DFT results

We ran MACE-MPA-0 (machine-learned potential) on InGaAlP3 (space group P3m1) (P3m1 order with 0% unlike pairs) and found that its energy relative to the P3m1 order with 33% unlike pairs is 1.270 meV/atom. When Cd1 Se3 Zn2 (space group P3m1) (ordering with P3m1 symmetry, 17% of pairs unlike) is calculated with MACE-MPA-0+D3(BJ) (machine-learned potential), the energy relative to the P3m1 order with 33% unlike pairs is -0.473 meV/atom. We ran DFT-PBEsol on Al1 Ga1 N2 (space group P3m1) (ordering with P3m1 symmetry, 17% of pairs unlike) and found that its energy relative to the P3m1 order with 33% unlike pairs is -1.345 meV/atom. When Al1 As2 Ga1 (space group P3m1) (ordering with P3m1 symmetry, 17% of pairs unlike) is calculated with r2SCAN+D3(BJ), the energy relative to the P3m1 order with 33% unlike pairs is -0.870 meV/atom. We ran bond-order (force field) on Cd3SeTe2 (space group P3m1) (P3m1 order with 17% unlike pairs) and found that its energy relative to the P3m1 order with 33% unlike pairs is 0.827 meV/atom. When Cd2 Te3 Zn1 (space group P6<sub>3</sub>mc) is calculated with DFT-r2SCAN (remark: doubtful: it includes the strain energy of another functional's geometry), the energy relative to the P3m1 order with 33% unlike pairs is -0.038 meV/atom. When Al1 Ga2 P3 (space group P6<sub>3</sub>mc) is calculated with DFT-PBEsol, the energy relative to the P3m1 order with 33% unlike pairs is 0.037 meV/atom. When Mg1 O2 Zn1 (space group P3m1) (ordering with P3m1 symmetry, 17% of pairs unlike) is calculated with DFT-PBEsol, the energy relative to the P3m1 order with 33% unlike pairs is 2.449 meV/atom. We ran SevenNet-0 (machine-learned potential) on Cu1 O3 Zn2 (space group P3m1) (ordering with P3m1 symmetry, 17% of pairs unlike) and found that its energy relative to the P3m1 order with 33% unlike pairs is -17.19 meV/atom. We ran DFT-PBE on Al1 Ga2 N3 (space group P6<sub>3</sub>mc) (remark: doubtful: it includes the strain energy of another functional's geometry) and found that its energy relative to the P3m1 order with 33% unlike pairs is -0.067 meV/atom. When Cd2SSe (space group P3m1) (P3m1 order with 17% unlike pairs) is calculated with Stillinger-Weber (force field), the energy relative to the P3m1 order with 33% unlike pairs is -0.002 meV/atom. We ran DFT-r2SCAN on CuPt-ordered Ga<sub>2</sub>PAs and found that its energy relative to the P3m1 order with 33% unlike pairs is 0.077 meV/atom. We ran LAK on SnSiGe2 (space group R3m) (remark: doubtful: it includes the strain energy of another functional's geometry) and found that its energy relative to the P3m1 order with 33% unlike pairs is 1.109 meV/atom. When Mg1 O3 Zn2 (space group P3m1) (ordering with P3m1 symmetry, 17% of pairs unlike) is calculated with DFT-HSE06 (remark: doubtful: it includes the strain energy of another functional's geometry), the energy relative to the P3m1 order with 33% unlike pairs is 2.274 meV/atom. When MgHgZnTe3 (space group Pm) is calculated with r2SCAN+SOC (remark: doubtful: it includes the strain energy of another functional's geometry), the energy relative to the P3m1 order with 33% unlike pairs is 1.219 meV/atom. When As3 Ga1 In2 (space group P6<sub>3</sub>mc) is calculated with DFT-PBEsol (remark: doubtful: it includes the strain energy of another functional's geometry), the energy relative to the P3m1 order with 33% unlike pairs is -0.036 meV/atom.